First-principles data

A neutral Zr antisite on the Tl site in orthorhombic TlCuZrSe$_{3}$ [Cmcm, #63] (36-site supercell, all Δμ = 0 relative to the elemental phases) was studied in SG4 (remark: doubtful: it includes the strain energy of another functional's geometry), where its defect formation energy equals -0.2 eV.

Within HSE06, a Sn substitutional on Si (next to 1 C) in orthorhombic GeSi$_{6}$C [Amm2, #38] (1 out of 24) (remark: doubtful: it includes the strain energy of another functional's geometry) is found to have a substitution energy of 0.8 eV.

Within PBEsol, monoclinic Li$_{3}$CuAgO$_{4}$ [Cm, #8] is found to have a density of 4.532 g/cm³, a mean distance to the nearest neighbour of 1.934 Å, a lattice constant a of 10.36 Å, a lattice constant b of 2.855 Å, a lattice constant c of 7.184 Å and a β of the conventional cell of 118.0 °.

Within BEEF-vdW, S substituting for O (4-fold site) in La2Ni2O5 [C2/c] (1 in 20) (remark: doubtful: the moment doesn't fit the electron count, so bands are partly filled on this k-mesh) is found to have a net spin moment of the cell of 7.017 μB and a largest spin moment on one atom of 1.344 μB.

Within SOGGA, a K substitutional on Ba (10-fold site) in monoclinic BaIrO$_{3}$ (barium iridate) [C2/c, #15] (1 out of 6) is found to have a density of states within about 0.4 eV of the Fermi level of 0.627 states/eV per atom.

Within SevenNet-0 (machine-learned potential), MnVCo4Sn6 [Immm] is found to have a volume of 18 Å³ per atom.

A Cu substitutional on Sn (site 2 of 5) in orthorhombic Sn$_{7}$ZnO$_{8}$ [Amm2, #38] (1 out of 14) was studied in r2SCAN+D3(BJ), where its net spin moment of the cell equals 1 μB and its largest spin moment on one atom equals 0.642 μB.

A (100) slab of tetragonal LaRhNiSi$_{2}$ [I-4m2, #119] (film thickness 8.1 Å) was studied in LDA, where its density of states within about 0.2 eV of the Fermi level equals 0.542 states/eV per atom.

Within r2SCAN, monoclinic Cu$_{4}$MnTe$_{3}$Se [Cm, #8] is found to have a mean distance from Se to its 5 nearest neighbours of 2.449 Å and a mean distance from Te to its 5 nearest neighbours of 2.602 Å.

Within r2SCAN, a Ti substitutional on In in a sheet of InSbSe$_{3}$ (1 out of 4) (remark: doubtful) is found to have a lattice constant a of 3.949 Å and a change in area per atom of -0.797 %.

Cs3ScF6 [Fm-3m] was studied in SevenNet-0 (machine-learned potential), where its energy of formation equals -3.3 eV per atom.

triclinic Ga$_{2}$Sc$_{3}$InN$_{6}$ [P1, #1] was studied in PET-OMat-S (machine-learned potential), where its transverse speed of sound in a polycrystal equals 3.381 km/s and its elastic Debye temperature equals 469.3 K.

Within r2SCAN+SOC, a (11-20) slab of hexagonal Nb$_{4}$B$_{2}$SnGe [P-6m2, #187] (film thickness 8.2 Å) (remark: doubtful: it includes the strain energy of another functional's geometry) is found to have a surface energy of 2.5 J/m².

A (11-20) slab of hexagonal RbY$_{2}$TlS$_{4}$ [P-6m2, #187] (film thickness 10.0 Å) was studied in LDA (remark: doubtful: it includes the strain energy of another functional's geometry), where its surface energy equals 0.8 J/m².

Ti substituting for Ca (4-fold site) in Ca5Pd2 [P-1] (1 in 20) was studied in r2SCAN, where its substitution energy equals 1.3 eV.

A (010) slab of monoclinic Pd$_{5}$Al$_{6}$ [C2/m, #12] (film thickness 12.6 Å) was studied in PBEsol, where its density of states within about 0.2 eV of the Fermi level equals 0.345 states/eV per atom.

Within HISS, RhAu2Bi4 [C2/m] is found to have a density of states within about 0.4 eV of the Fermi level of 0.376 states/eV per atom.

Within PBEsol, the (11-20) surface of Cd4ZnSe5 [R3m] (4.2 Å film) is found to have an electron affinity of 3.8 eV.

Within r2SCAN+rVV10, Hf substituting for V (next to 8 V) in V8Rh [I4/mmm] (1 in 24) is found to have a density of states within about 0.4 eV of the Fermi level of 1.077 states/eV per atom.

A (110) slab of tetragonal TaFe$_{4}$Al$_{3}$ [P4/mmm, #123] (film thickness 8.3 Å) was studied in r2SCAN, where its work function equals 4.5 eV.

Within r2SCAN, Ir substituting for In in chalcopyrite AgInS2 [I-42d] (1 in 8) is found to have a substitution energy of 3.3 eV.

Within LDA, a Nb substitutional on Ta in cubic K$_{2}$TaRuO$_{6}$ [Fm-3m, #225] (1 out of 4) (remark: not the ground state; doubtful: it includes the strain energy of another functional's geometry) is found to have a substitution energy of 0.7 eV.

Within r2SCAN, the neutral Pt vacancy (site 1 of 5) in tetragonal WRhPt$_{14}$ [P4/mmm, #123] (periodic cell with 32 atoms) is found to have a mean outward shift of the defect site's first shell of neighbours of -0.054 Å and a largest shift of a host atom of 0.057 Å.

A (100) slab of monoclinic Fe$_{5}$O$_{8}$ [C2/m, #12] (film thickness 4.8 Å) was studied in PBEsol (remark: doubtful), where its work function equals 5.1 eV.

A (10-10) slab of hexagonal PtAg$_{5}$ [P-62m, #189] (film thickness 4.3 Å) was studied in LDA (remark: doubtful: it includes the strain energy of another functional's geometry), where its surface energy equals 1.5 J/m².

Within WC, tetragonal CaPtGeSi$_{2}$ [I4mm, #107] is found to have a density of states within about 0.2 eV of the Fermi level of 0.272 states/eV per atom.

RbAlS2 [Ama2] was studied in SevenNet-0+D3(BJ) (machine-learned potential), where its energy of formation equals -1.4 eV per atom.

RbGeF2Cl [P21/m] was studied in HSE06, where its shortest distance between two atoms equals 1.828 Å.

Within r2SCAN+rVV10, a (11-20) slab of trigonal RbFeO$_{6}$I [P312, #149] (film thickness 10.1 Å) (remark: doubtful: the run may have ended in a false, metastable or unconverged electronic or spin state) is found to have an ionization potential of 6.1 eV.

A Si substitutional on Al in tetragonal ordered ZrIn$_{0.5}$Al$_{0.5}$ [P4/mmm, #123] (1 out of 8) was studied in r2SCAN+SOC, where its substitution energy equals -0.2 eV.

Within r2SCAN, monoclinic ordered Ba$_{0.25}$Sr$_{0.75}$Ir [Pm, #6] is found to have a density of 8.483 g/cm³, a mean distance to the nearest neighbour of 2.744 Å, a lattice constant a of 5.728 Å, a lattice constant b of 4.562 Å, a lattice constant c of 8.758 Å and a β of the conventional cell of 90.69 °.

A (10-10) slab of hexagonal NbPdSi [P-62m, #189] (film thickness 9.2 Å) was studied in PBEsol, where its surface energy equals 2.3 J/m².